First-principles data

Calculations on the N-for-O substitution in amorphous Ga-Zn oxide with 2 Ga to every 1 Zn (O position with first-shell Ga at 1.81, 1.88 Å and Zn at 1.99 Å in the undefected host, EF at the CB minimum, (1/2)N2 and (1/2)O2 as energy references) with DD-PBE0 (remark: a learned potential made the glass; not checked against measurements, and a related check on crystals missed; a single hole may be bound too weakly; one site in one model) yield a formation energy (charge 0) of 4.53 eV. With HISS, we obtain for V_O defect in the interface region of a-SiO2 on a-InGaZnO4 (at a depth of 0.8 Å in amorphous InGaZnO4 from interface 1, with 1 Ga, 1 In and 1 Si nearest neighbors, EF = E_VBM of a-InGaZnO4, relative to molecular O2) (remark: one site in one model; a lower structure may be missing; not checked against measurements) a formation energy (charge +2) of -2.42 eV. Calculations on SiH3SiH2/C54-TiSi2(131) (Si/Ti-terminated, axis convention a < b < c) with optB88-vdW//rev-vdW-DF2 (remark: the same calculation in rev-vdW-DF2 missed its lab check; an adsorbate has partly split) yield a formation energy (against SiH4(g) and H2(g)) of -1.69 eV. With HISS, we obtain for interstitial O in amorphous In-Ga-Zn oxide (In:Ga:Zn = 2:1:1) (at a site where it rests at charge 0 as a peroxide ion, with O bonded to Ga at 2.01 Å, In at 2.18 Å, and O bonded to In at 2.20 Å, In at 2.21 Å, In at 2.60 Å, Fermi level at the conduction band minimum, against ½O2) (remark: a learned potential made the glass; not checked against measurements, and a related check on crystals missed; one site in one model) a formation energy (charge 0) of 0.98 eV and a formation energy (charge -2) of -1.11 eV. Calculations on V_Ir–V_Ir divacancy in Ir (Fm-3m, no. 225) with DFT-PBEsol (remark: the same calculation in r2SCAN missed its lab check on diffusion in compounds, but not in pure metals) yield a formation energy of 3.77 eV. With rev-vdW-DF2, we obtain for adsorbed CoF on Si-terminated CoSi2(111) (remark: this method missed its lab check; some starts fell apart, so it may be short-lived) a formation energy (against Co(s), HF(g) and H2(g)) of -0.44 eV. With optB88-vdW//rev-vdW-DF2, we obtain for adsorbed CH2 on Si-terminated TaSi2(10-12) (remark: the same calculation in rev-vdW-DF2 missed its lab check; the surface itself rearranges) a formation energy (against CH4(g) and H2(g)) of 0.51 eV. With r2SCAN+rVV10//rev-vdW-DF2, we obtain for MoH2(cyclo[CCHCHCHCH])Cp adsorbed on Si-terminated Mo5Si3(110) (remark: the same calculation in rev-vdW-DF2 missed its lab check) a formation energy (against Mo(s), CH4(g) and H2(g)) of 11.17 eV. Calculations on CH3N(C)CH2CN(CH2)CH3 adsorbed on Ni(111) with RPBE//rev-vdW-DF2 (remark: the same calculation in rev-vdW-DF2 missed its lab check) yield a formation energy (against CH4(g), NH3(g) and H2(g)) of 9.51 eV. Calculations on O interstitial defect in a low-density amorphous InGaZnO4 network (4.75 g cm⁻³) (site forming a peroxide O–O dimer in charge state 0, first O bound to In (2.17, 2.25 Å), second to Zn (2.09 Å) and In (2.16 Å), Fermi energy at the conduction band edge, with respect to ½O2) with HISS (remark: a learned potential made the glass; not checked against measurements, and a related check on crystals missed; one site in one model; includes a lasting rearrangement of the glass) yield a formation energy (charge -2) of -2.25 eV. Calculations on Nb(N(CH3)2)3 adsorbed on the Si-terminated NbSi2(10-12) surface with rev-vdW-DF2 (remark: this method missed its lab check) yield a formation energy (against Nb(s), CH4(g), NH3(g) and H2(g)) of 2.42 eV. With RPBE//rev-vdW-DF2, we obtain for CF3 adsorbed on Rh(111) precovered with 4.0 I per nm² (1.01 nm² cell) (remark: the same calculation in rev-vdW-DF2 missed its lab check on clean surfaces) a formation energy (against HF(g), CH4(g) and H2(g)) of 3.18 eV and a change in adsorption energy from the clean surface (positive if weaker) of 0.20 eV. With RPBE//rev-vdW-DF2, we obtain for CCHCHCHC/Pt(111) (remark: the same calculation in rev-vdW-DF2 missed its lab check) a formation energy (against CH4(g) and H2(g)) of 6.59 eV. With rev-vdW-DF2, we obtain for ring-C6 adsorbed on Mo(321) (ring-C6: a ring of bare carbon atoms) (remark: this method missed its lab check) a formation energy (against CH4(g) and H2(g)) of 8.22 eV. Calculations on the Cl-for-O substitution in amorphous Ga-Zn oxide with 1 Ga to every 2 Zn (O position with first-shell Ga at 1.83, 1.85 Å and Zn at 1.99 Å in the undefected host, EF at the CB minimum, (1/2)Cl2 and (1/2)O2 as energy references) with DFT (r2SCAN) (remark: a learned potential made the glass; not checked against measurements; one site in one model; in a larger cell the conduction band may take its electrons; includes a lasting rearrangement of the glass) yield a formation energy (charge -1) of 3.70 eV. Calculations on CCO adsorbed on Ru(10-11) with rev-vdW-DF2 (remark: this method missed its lab check) yield a formation energy (against CH4(g), H2O(g) and H2(g)) of 2.05 eV.